Computed values

Task: estimate the r2SCAN+rVV10 result for the Rh(111) surface carrying 16.1 adsorbed hydrogen atoms per nm², with no termination before adsorption (0.75 nm^2 surface supercell) (remark: from a provisional projection; r2SCAN+rVV10's magnetism here may be an artefact).
Answer: mean H-Rh ICOHP (added H bonded to 3 Rh, in an fcc hollow) -1.63 eV and mean H-Rh bond order ICOBI (added H bonded to 3 Rh, in an fcc hollow) 0.24